Simulation summary

AlF₃, primary F recoil, α-AlF₃, recoil atom with 2 Al neighbours, 176 atoms, 0 K, launched along [-0.58 -0.37 0.94 1] at 82° to the nearest bonded neighbour, passing 0.9 Å from the F atom 2.8 Å along the track / r²SCAN molecular dynamics (remark: not checked against measurements) / stored energy E_stored of the relaxed displacement damage from a primary knock-on atom of 18.8 eV 5.33 eV / stored energy E_stored of the relaxed displacement damage from a primary knock-on atom of 20.6 eV 5.47 eV
AlSb in F4̄3m, primary Al recoil, 15.7 eV PKA bonded to 4 Sb, 144-atom supercell, 0 K, recoil along [1 1 0.17], 28° from the direction to a bonded neighbor, impact parameter 0.5 Å relative to the Al atom 4.3 Å ahead, single trajectory / r2SCAN (remark: not checked against measurements) / total formation energy of the relaxed residual defects 2.57 eV
SiO₂, primary Si recoil, α-quartz phase, one run, 32.6 eV primary knock-on atom with 4 bonds to O, 180 atoms, T = 0 K, initial velocity along [-0.41 0.18 0.24 -1] at 51° to one of its bond vectors, aimed 1.2 Å off the O atom 1.1 Å ahead / PBEsol on r²SCAN geometries (remark: not checked against measurements) / total formation energy of the relaxed residual defects 9.03 eV
Si₂N₂O, primary O recoil, Si2N2O-type structure (a > b > c), 2 Si neighbours, 200 atoms, 0 K, knock-on launched ≈3° from [100], 18° off the nearest bonded-neighbour direction, 0.5 Å impact parameter with the Si atom 1.6 Å ahead, single 35.7 eV recoil / r2SCAN (remark: not checked against measurements) / total formation energy of the relaxed residual defects 8.59 eV
WS₂, primary W recoil, 2H polytype (6 S neighbours), 150-atom box at 0 K on the r2SCAN+rVV10 lattice, knock-on velocity parallel to [-1 0.5 0.5 0.29], 24° from head-on at a bonded neighbour, clearing the S atom 2.2 Å ahead by 1.0 Å, single 20.6 eV knock-on run / RPBE on r²SCAN geometries (remark: not checked against measurements) / total formation energy of the relaxed residual defects 9.43 eV
MgO in Fm-3m, recoiling Mg atom, bonded to 6 O, 184-atom cell at 0 K, kicked along [-1 -0.88 -0.23], 42° from pointing at a bonded neighbour, on a line that passes 0.6 Å from the Mg atom 2.9 Å ahead, one trajectory after a recoil of 74 eV / HSE06 on r²SCAN geometries (remark: not checked against measurements; may depend on the cell's size, as an interstitial ended nearer an image of its vacancy) / total formation energy of the relaxed residual defects 9.79 eV
InGaAs₂, primary In recoil, ZB with CuAu ordering, 4 As nearest neighbours, 144-atom cell, 0 K, PKA direction [1 0.68 -0.52], 62° off the nearest-neighbour bond, straight-line miss distance 1.3 Å at the As atom 4.7 Å ahead, single run at 10.9 eV / r2SCAN (remark: not checked against measurements) / total formation energy of the relaxed residual defects 4.80 eV
Sb₂Te₃, primary Te recoil, quintuple-layer tetradymite, 6 bonded Sb, 140 atoms at 0 K with the r2SCAN+rVV10 lattice, PKA direction roughly 3° from [112̄0], 45° from pointing at a bonded neighbour, its line passing 0.2 Å from the Te atom 4.3 Å ahead / r²SCAN molecular dynamics (remark: not checked against measurements) / stored energy E_stored of the relaxed displacement damage from a primary knock-on atom of 24.8 eV 3.74 eV
InGaZnO₄, primary O recoil, layered, Ga/Zn-ordered structure, axes b < a < c, bonded to 1 Ga and 3 In, 182-atom cell at 0 K, kicked along [-1 0.76 0.51], 20° from pointing at a bonded neighbour, on a line that passes 0.8 Å from the In atom 2.1 Å ahead, one trajectory after a recoil of 29.7 eV / HSE06 on r²SCAN geometries (remark: not checked against measurements; may depend on the k-points and the cell's size) / total formation energy of the relaxed residual defects 6.36 eV
AlAs in F4̄3m, primary Al recoil, PKA coordinated by 4 As, 144-atom supercell, 0 K, recoil direction [-1 0.15 0.55], 46° from the direction to a bonded neighbor, impact parameter 1.1 Å with the As atom 4.6 Å ahead, single trajectory, PKA energy 29.7 eV / HSE06 on r²SCAN geometries (remark: not checked against measurements) / total formation energy of the relaxed residual defects 11.68 eV
HfO₂, primary Hf recoil, P2₁/c baddeleyite, a < b < c, β = 99°, CN = 7 (O), 192-atom box at 0 K, primary knock-on aimed ~3° off [1̄00], 46° from any bond direction, straight-line track 0.9 Å from the O atom lying 3.4 Å ahead, E_PKA = 46.9 eV, single trajectory / r2SCAN (remark: not checked against measurements) / total formation energy of the relaxed residual defects 11.92 eV
BN in F4̄3m, primary B recoil, 117 eV PKA bonded to 4 N, 184-atom supercell, 0 K, recoil along [0.27 -0.77 1], 48° from the direction to a bonded neighbor, impact parameter 0.6 Å relative to the B atom 2.5 Å ahead, single trajectory / PBEsol on r²SCAN geometries (remark: not checked against measurements) / total formation energy of the relaxed residual defects 15.44 eV
GaN in P6₃mc, primary N recoil, wurtzite (B4), 4-fold coordinated by Ga, 192-atom box at 0 K, initial momentum tilted about 3° from [101̄0] and 59° from the bond vector toward a neighbor, with the Ga atom 3.7 Å ahead lying 0.5 Å off the recoil axis, one simulation with 20.6 eV transferred to the struck atom / r2SCAN (remark: not checked against measurements) / total formation energy of the relaxed residual defects 8.15 eV